formula  space group  system  method  calculated smallest direct gap [eV]
NaNCO  R3m, no. 160  uniaxial [0001] strain of +2.4%  PBE0  6.730